Formula, Symmetry, Functional, Bulk resistivity at room temperature [μΩ·cm]
Ta2GaC MAX phase, P63/mmc, DFT-PBEsol, 17.8